Simulation summary

## amorphous SiO2 with 4.1 OH per nm², reaction O-H* + ZrCl4 → O-ZrCl3* + HCl, 1.45 nm² cell, gas at 10 Pa
transition-state theory on rev-vdW-DF2//r2SCAN+rVV10 results
remark: this method missed its lab check on sticking probabilities; one patch of a glass that a learned potential made; the slab has a lower form
Arrhenius parameter E_a for the rate constant from the adsorbed state at 250 °C: 0.46 eV
log10(k/s⁻¹) from the adsorbed state at 250 °C: 8.1
decadic logarithm of the reverse reaction rate constant, k in s⁻¹, at 250 °C: 9.7
decadic logarithm of the reaction probability per incident molecule at 250 °C: -0.5

## NH2/NH-terminated amorphous Si3N4 (4.3 NH2/nm², 4.3 NH/nm²), reaction N-H* + HfCp(NMe2)3 → N-Hf(C5H5)(NMe2)2* + HNMe2 (HfCp(NMe2)3 = (cyclopentadienyl)tris(dimethylamido)hafnium) at a full inhibitor layer of trichloro(propyl)silane (bound by Si(nPr)Cl3 + H* → SiC3H7Cl2* + HCl; 2.6 per nm²), 1.16 nm² cell, gas at 10 Pa
transition-state theory on rev-vdW-DF2//r2SCAN+rVV10 results
remark: not checked against measurements; from a constrained structure, not a true saddle; its edge-sharing tetrahedra may be unusually reactive; one patch of a glass that a learned potential made; the slab has a lower form; with estimated vibrations
Arrhenius parameter E_a for the rate constant from the adsorbed state at 250 °C: 3.49 eV
log10(k/s⁻¹) from the adsorbed state at 250 °C: -22.7
decadic logarithm of the reaction probability per incident molecule at 250 °C: -36.2